With r2SCAN+rVV10 with HSE06 band edges, we obtain for the point defect Cr_Si in orthorhombic silicon disulfide a unpaired electrons (charge +1) of 1, a unpaired electrons (charge 0) of 2 and a unpaired electrons (charge -1) of 3.